At the HSE06 ΔSCF on r²SCAN+rVV10 geometries level, a C atom (in a molecule with no bond to the surface; bonded to 3 H and Si; one of 6 alike) of intact adsorbed SiMe3(NHSiMe3) on α-cristobalite SiO$_2$(101) with 4.9 Q³ silanols/nm² (coverage 0.61 per nm²) (remark: not checked against measurements) shows a core-level C 1s binding-energy shift (relative to C bonded to 3 H and Si in gaseous SiMe3(NHSiMe3)) of -0.18 eV.